Calculations on P→Ru substitution (P in place of Ru) at the Σ3 (112)[11̄0] symmetric tilt GB in CsCl-structure RuAl (1 solute atom per 0.87 nm²) with RPBE (remark: not checked against measurements) yield a segregation energy from a substitutional site in bulk RuAl (negative if bound) (most stable site) of -0.90 eV.
Calculations on cobalt substituted for aluminum at the coincidence interface of RuAl(110) and oxygen-terminated alpha-quartz SiO₂(0001) (solute on an Al site, 0.5 Å from the interface, 1.26 nm²/solute, 10:6 matched surface cells, rotated 0°, SiO₂ strained by 1.1%/-1%) with r²SCAN (remark: not checked against measurements; an idealized interface, with no sites tried inside the SiO2; the partner has distorted; the host has moments that may be an artifact; the interface was relaxed in a higher electronic state) yield a segregation energy from a substitutional site in bulk RuAl (negative if bound) of 0.18 eV.
With r²SCAN, we obtain for Ti occupying Al sites at the coincidence-lattice interface of RuAl(110) against Si-terminated SiC(111) of the 3C polytype (solute on the most open Al site, one per 1.64 nm², 13:20 cell match, 16.1° rotation, SiC strain 0.8% and -1.3%) (remark: not checked against measurements; an idealized interface, with no sites tried inside the SiC; the host has moments that may be an artifact) a segregation energy from a substitutional site in bulk RuAl (negative if bound) of 0.23 eV.